Calculated properties

DFT-PBEsol run on B32 InNa (remark: doubtful) finished: electron-phonon coupling constant λ = 0.306
DFT-r2SCAN run on zirconium nitride (ZrN) (Fm-3m), cell parameters taken from TiN finished: electron-phonon coupling constant λ = 0.590, electrons' mean free path at 300 K = 10.49 nm
DFT-PBEsol run on D022 tantalum trialuminide, (110) biaxial strain, ε = -3.6% (remark: doubtful) finished: electron-phonon coupling constant λ = 0.095, electrons' mean free path at 300 K = 38.59 nm
DFT-PBEsol run on MoTa (Pm-3m) finished: electron-phonon coupling constant λ = 0.255, electrons' mean free path at 300 K = 17.02 nm